Calculations on the gas-phase reaction Ni(triaz)2 → Ni(triaz) + triaz (triaz: 1,3-diisopropyltriazenido) with PBE0-D3(BJ) (remark: a ground state's spin is unsure) yield a closest Ni···N distance to the leaving ligand in the undissociated reactant of 1.892 Å, an upper end of the range of Ni–N distances to the leaving ligand in the optimized reactant structure of 1.924 Å, a total Mayer-Wiberg bond order to the leaving ligand of 0.88, a q_Bader(leaving ligand) in the reactant of -0.49 e and an electronic dissociation energy to unrelaxed fragments of 384 kJ mol⁻¹.